First-principles data

crystal & space group & case & functional & remark & result \\
\hline
CdF2(111) & - & reaction Cd* + F* + CH3OH(g) → Cd(OCH3)* + HF(g) at a top Cd atom (originally bonded to 7 F), 1.50 nm² cell & ωB97M-V//r²SCAN+rVV10 & not checked against measurements; a state may be metastable & reaction energy of the ligand's uptake 0.30 eV \\
dissociation of adsorbed SiFI3 into adsorbed SiI3 and F on Si/Ti-terminated C54 TiSi2(131) (a < b < c setting) & - & - & harmonic transition-state theory on optB88-vdW//rev-vdW-DF2 & the same calculation in rev-vdW-DF2 missed its lab check on barriers; the path may rise further; it probably has a faster way to split; only an estimate, as no saddle converged & log10 of the reverse reaction rate per site in s⁻¹ at unit coverages and 300 °C -3.2; log10 of the reactive uptake coefficient per gas-surface collision at T = 300 °C 0.0 \\
BiSbTe$_3$ & P2/m & interstitial molybdenum atom, ordered alloy & r²SCAN+rVV10 with HSE06 band edges & an unsure finite-size correction; a lower state may be missing; spin-orbit coupling matters here, and is left out; less sure for a partly filled d or f shell; this method missed its lab check & (+/3+) charge transition level above the VBM 0.43 eV; (+/3+) charge transition level below the CBM 0.17 eV; (0/+) charge transition level above the VBM 0.52 eV; (0/+) charge transition level below the CBM 0.08 eV \\
amorphous indium gallium zinc oxide with an atomic ratio of In:Ga:Zn = 3:2:1 & - & O atom (neighbours Ga at 1.88 Å (which has 4 O), In at 2.13 Å (6 O), In at 2.26 Å (6 O)), defect-free, melt-quenched sample 5, broadened by 1 eV, energy scale aligned to the experimental peak of ZnO & r²SCAN with a full core hole & such values missed their lab check; a learned potential made the glass & O K-edge onset energy (σ = 0.25 Mb) 531.87 eV; normalized first moment of the O K-edge XAS spectrum over 528–548 eV 537.95 eV; O K-edge absorption peak energy (single peak) 534.1 eV \\
4-atom Zn cluster on Ru(0001) covered by a full monolayer of H in fcc hollow sites & - & best structure from the search, no reaction with the substrate & r²SCAN+rVV10 & this method missed its lab check; a larger cell may hold a lower, longer shape & cluster binding energy per atom vs. separated adatoms on the surface (positive = bound) 0.51 eV; binding energy of one atom to the rest of the adsorbed cluster, relative to an isolated adatom (positive if bound) 0.60 eV; per-atom energy with the bulk metal as zero 0.47 eV; E$_b$/n relative to isolated gas-phase atoms (positive = bound) 1.21 eV; E$_{frag}$ (2 + 2 atoms, fragments adsorbed) 0.65 eV \\
hexagonal lanthanum(III) oxide & P$\bar{3}$m1 & nitrogen on the oxygen site complexed with hafnium on the lanthanum site, most favourable atomic arrangement for each defect charge & hybrid DFT (HSE06) & the supercell may bias an open shell's anisotropy; not checked against measurements & lowest principal elastic dipole moment at charge +3 and E$_F$ = E$_v$ (positive sign: defect expands the lattice) 1.6 eV; intermediate principal value of the elastic dipole tensor (positive = expansive) for charge state +3, Fermi level at the VBM 3.0 eV; elastic dipole tensor, max. principal value (q = +3, E$_F$ at VBM, > 0 for expansion) 4.4 eV \\
tetragonal germanium oxide & - & arsenic on the germanium site, charge 0, spin 1/2, about D2h symmetry, nucleus: Ge with 6 O at 1.87 to 1.92 Å, 2.9 Å from the atom with the most spin, mean of 2 alike & hybrid DFT (HSE06) & this charge is never the stable one; the sign means little, as η is near 1 & germanium-73 quadrupole coupling constant (QCC) 17.7 MHz; quadrupolar asymmetry parameter η$_Q$ 1 \\
tantalum diboride & P6/mmm & diffusion of interstitial titanium & DFT (r2SCAN) & - & Bader charge of Ti in the lowest-energy configuration 0.93 e; μ(Ti) in the lowest-energy state 0 μB; defect relaxation volume in the ground state 25.3 Å³; minimum Ti-B distance in the ground state 1.99 angstrom \\